We ran dielectric-dependent PBE0 on the a-Y0.6Si0.4O1.7/4H-SiC heterojunction (remark: a learned potential made the glass) and found that its calculated insulator gap is 6.91 eV.
We ran r²SCAN+rVV10 with HSE06 band edges on P63/mmc Er(10-10) on R-3m CdCl2(0001), fit 2 (remark: this method failed a lab check: a barrier's change between two metals on one substrate; 4f levels left out) and found that its electron barrier is 0.658 eV and its hole barrier is 4.20 eV.
We ran r²SCAN+rVV10 on W(110) on HfN(001) (rock salt structure) and found that its work of separation is 3.93 J/m², its work of adhesion (at most twice the metal's surface energy) is 3.93 J/m², its contact angle is 89.8 degrees and its spacing is 2.34 Å.
We ran r²SCAN+rVV10 on SnS2(0001) (P-3m1) on MgSe2(110) (Pa-3) and found that its work of separation is 0.260 J/m², its shortest distance across is 2.79 Å and its interface dipole is 0.0446 eV.
When Pd7In3 (space group C2/m) is calculated with r²SCAN+rVV10 with HSE06's edges, the Schottky barrier for electrons against SrTiO3(001) by r2SCAN+rVV10 with HSE06's edges is 0.88 eV and the Schottky barrier for holes against SrTiO3(001) by r2SCAN+rVV10 with HSE06's edges is 2.47 eV.
When a PtSe2/MoSi2N4 heterobilayer is calculated with r²SCAN+rVV10, the binding energy is 16.7 meV/Å², the spacing is 3.42 Å and the interface dipole is 0.160 eV.
We ran r²SCAN+rVV10 on Au(100) (Fm-3m) on RbF(100) (Fm-3m) and found that its shortest distance across is 2.46 Å and its interface dipole is 1.44 eV.
We ran r²SCAN+rVV10 on PrPt2(110) (Fd-3m) on AlSb(110) (F-43m) and found that its shortest distance across is 2.36 Å and its interface dipole is -1.34 eV.
When SrSe(100) (Fm-3m) on As2Se3(010) (P21/c) is calculated with r²SCAN+rVV10, the work of separation is 0.337 J/m², the shortest distance across is 3.19 Å and the interface dipole is -0.339 eV.
When 4H SiC(10-10) on I41/amd GdVO4(110) is calculated with r²SCAN+rVV10 with HSE06 band edges (remark: 4f levels left out), the valence offset (film less substrate) is 2.41 eV and the conduction offset (film less substrate) is 1.09 eV.
We ran r²SCAN+rVV10 with HSE06 band edges on a BN(0001) (P63/mmc)/SeO2(100) (P42/mbc) heterostructure and found that its valence offset (film less substrate) is 2.67 eV and its conduction offset (film less substrate) is 3.17 eV.
When intermetallic Hf3Zr3Os2 (space group P4/mmm) is calculated with r2SCAN, the bulk modulus is 135 GPa.
When a (10-12) slab of ZrTa2B6 (zirconium tantalum boride) (space group P6/mmm) is calculated with r2SCAN, the work function is 4.12 eV.
We ran HSE06 with r²SCAN's spin-orbit shift on a PtS2/MoS2 heterobilayer and found that its calculated lower sheet's gap is 2.07 eV and its calculated upper sheet's gap is 2.62 eV.
We ran r²SCAN+rVV10 on V2AlC(10-10) (P63/mmc) on AlN(10-10) (P63mc) (remark: this method failed a lab check: work of separation) and found that its work of separation is 1.79 J/m².
We ran r²SCAN+rVV10 on Fm-3m NaCl(110) on P63/mmc InSe(0001) and found that its work of separation is 0.184 J/m², its shortest distance across is 3.26 Å and its interface dipole is 0.154 eV.
We ran an estimate of the branch point (r²SCAN) on Tl2Ge2O7 (space group Imma) and found that its height of the branch point above the valence-band top is 2.15 eV.
When a LiCl(100) (Fm-3m)/Gd2Ti2O7(100) (Fd-3m) heterostructure is calculated with r²SCAN+rVV10 with HSE06 band edges (remark: 4f levels left out), the valence offset (film less substrate) is 0.862 eV and the conduction offset (film less substrate) is 4.26 eV.
When a MgSb2O6(100) (P42/mnm)/PdS(001) (P42/m) heterostructure is calculated with r²SCAN+rVV10 with HSE06 band edges, the valence offset (film less substrate) is -2.46 eV and the conduction offset (film less substrate) is -0.0650 eV.
We ran r²SCAN+rVV10 on MgB7(001) (Imma) on ZnS(110) (F-43m) and found that its work of separation is 1.66 J/m², its shortest distance across is 1.89 Å and its interface dipole is -0.183 eV.
We ran r2SCAN on L12 trinickel aluminide and found that its density is 7.69 g/cm³, its energy above competing phases is -34 meV/atom, its cohesive energy is 4.81 eV/atom and its states at Fermi level is 0.51 per eV per atom. In experiments on Ni3Al (Pm-3m), the density is 7.4 g/cm³ (L12) and the cohesive energy is 4.62 eV per atom (L1_2).
We ran r²SCAN+rVV10 with HSE06 band edges on HfO2(101) (tetragonal zirconia structure) covered by Nb(110) and found that its electron barrier is 1.88 eV.
When P-3m1 MgCl2(0001) on Fm-3m BaF2(111) is calculated with r²SCAN+rVV10 with HSE06 band edges, the valence offset (film less substrate) is -0.230 eV and the conduction offset (film less substrate) is -2.06 eV.
When an Al(111) (Fm-3m)/Ga2O3(0001) (R-3c) stack is calculated with r²SCAN+rVV10 with HSE06 band edges (remark: this method failed a lab check: a barrier's change between two metals on one substrate), the electron barrier is -0.0315 eV and the hole barrier is 4.67 eV.